We ran MACE-MPA-0 (machine-learned potential) on Sr2Cu3S3O2 (Imm2) and found that its cell volume per atom is 17.8 Å^3/atom. We ran HSE06 on Pb2SnS3 (Immm) and found that its calculated bandgap energy is 0.40 eV. When bismuth incorporated on the lead sublattice (BiPb) in zero-dimensional perovskite PbCs4Br6 (R-3c) (1 of 4 replaced) is calculated with PBEsol, the net magnetic moment of the simulation cell (spin only) is 1 μ_B and the largest local spin magnetic moment μ_spin is 0.433 μ_B. We ran HSE12s on ReWS2Te2 (Cm) and found that its calculated bandgap energy is 0.00 eV. We ran PBEsol on PdNi2InSb (P3m1) and found that its cell volume per atom is 16.1 Å^3/atom. When Al4NiPtRu2 (Pmm2) is calculated with r2SCAN, the cell volume per atom is 13.1 Å^3/atom. When SrAgSi (I-4m2) is calculated with TM, the mean density of states in a window of roughly ±0.4 eV centred on EF is 0.551 states/eV per atom. When iron incorporated on the boron sublattice (FeB) in wurtzite BN (1 of 36 replaced) is calculated with BLYP, the net magnetic moment of the simulation cell (spin only) is 5 μ_B and the largest local spin magnetic moment μ_spin is 3.696 μ_B. When CdMgTe2 (C2/m) is calculated with r2SCAN, the cell volume per atom is 27.3 Å^3/atom. We ran PBEsol on magnesium incorporated on the indium sublattice (MgIn) in Sn2InAu4 (Pbam) (1 of 4 replaced) (remark: doubtful) and found that its mean density of states in a window of roughly ±0.4 eV centred on EF is 0.313 states/eV per atom. We ran PBEsol on a (11-20)-oriented Ni3Pd surface (R-3m) (film 7.7 angstroms in thickness) and found that its net spin moment is 0.61 μ_B/atom. We ran PET-OMat-S (machine-learned potential) on NbCoP (P-62m) (remark: without LO-TO splitting) and found that its highest Γ-point phonon frequency is 392 cm⁻¹. We ran HSE06 on ZrHf2Al4C6 (R3m) and found that its mean density of states in a window of roughly ±0.4 eV centred on EF is 0.090 states/eV per atom. When bromine incorporated on the oxygen sublattice (BrO) (site 5 of 5) in TiBaO3 (C2221) (1 of 18 replaced) is calculated with r2SCAN, the a is 5.920 Å, the unit-cell edge length b is 10.06 Å, the unit cell dimension c is 14.25 Å, the avg. dopant–NN distance (2 neighbors) is 2.583 Å and the lattice volume change on a per-atom basis is 6.144 %. We ran SCAN on Si4C3Sn (Cm) and found that its mean density of states in a window of roughly ±0.4 eV centred on EF is 0.107 states/eV per atom. We ran PBEsol on a neutral Ga vacancy in MgGa3 (Pm-3m) (32-atom cell, Ga-rich) and found that its formation enthalpy is 0.48 eV. When the (001) surface of Li2TeS3 (P21/c) (11.5 Å film) is calculated with HSE06, the ionization potential is 5.98 eV. When GaCuPdCa (R3m) is calculated with PBEsol (remark: without LO-TO splitting), the highest Γ-point phonon frequency is 229 cm⁻¹. We ran MS-B86bl on a neutral Cd vacancy in CdZn3STe3 (Pmm2) (32-atom cell, from the pure elements) (remark: doubtful: it includes the strain energy of another functional's geometry) and found that its formation enthalpy is 2.12 eV. We ran HSEsol on iridium incorporated on the platinum sublattice (IrPt) in PtCa2Si (R3m) (1 of 7 replaced) and found that its mean density of states in a window of roughly ±0.4 eV centred on EF is 0.521 states/eV per atom. We ran r2SCAN+rVV10 on rhenium incorporated on the nickel sublattice (ReNi) in wolframite-type MoNiO4 (1 of 4 replaced) (remark: not the ground state) and found that its net magnetic moment of the simulation cell (spin only) is 7 μ_B. We ran r2SCAN on the (110) surface of V2Pd5 (C2/c) (8.7 Å film) and found that its average nearest-neighbour interatomic distance is 2.588 Å, its extent of the slab's atomic coordinates along the surface normal is 7.978 Å and its minimum atomic pair distance r_min is 2.491 Å. We ran HSE06 on tin incorporated on the antimony sublattice (SnSb) in Ca8SrSb6 (R-3) (1 of 12 replaced) (remark: doubtful: it includes the strain energy of another functional's geometry) and found that its ΔE_sub is 2.11 eV. We ran PBEsol on Ir2SrSi2 (Fmmm) (remark: doubtful: it relaxed to a cell whose proportions differ from the given one's by over 8%) and found that its cell volume per atom is 17.4 Å^3/atom. When a (100)-oriented Pb2SeTe surface (I41/amd) (film 9.4 angstroms in thickness) is calculated with LDA (remark: doubtful: it includes the strain energy of another functional's geometry), the surface formation energy is 0.34 J m-2. When a neutral Pd vacancy in Sc4Ru3Pd (P4/mmm) (32-atom cell, from the pure elements) is calculated with LDA (remark: doubtful: it includes the strain energy of another functional's geometry), the formation enthalpy is 2.54 eV. When the neutral arsenic self-interstitial (As_i) in PtYAs (P63/mmc) (simulation box of 36 atoms) is calculated with HSE06, the mean density of states in a window of roughly ±0.4 eV centred on EF is 0.171 states/eV per atom. When SnAg2Pd3 (P2/m) is calculated with PET-OMat-S (machine-learned potential), the E_f is -0.30 eV per atom. We ran r2SCAN on niobium incorporated on the titanium sublattice (NbTi) in a sheet of PtTiSe4 (1 of 6 replaced) and found that its a is 3.621 Å, its unit-cell edge length b is 6.038 Å, its separation of the outermost nuclei along the surface normal is 3.408 Å, its avg. dopant–NN distance (6 neighbors) is 2.601 Å and its relative variation of the area per atom is 0.166 %. When the neutral indium self-interstitial (In_i) in In8CoCa2 (P4/mmm) (33-site supercell, all Δμ = 0 relative to the elemental phases) is calculated with r2SCAN, the formation enthalpy is 1.88 eV. We ran PBEsol+SOC on TlAt (Fm-3m) and found that its E_f is -0.31 eV per atom. We ran r2SCAN on Ni substituting for Co in ZnCo2O4 (I41/amd) (1 in 8) (remark: doubtful: it includes the strain energy of another functional's geometry) and found that its ΔE_sub is 0.87 eV.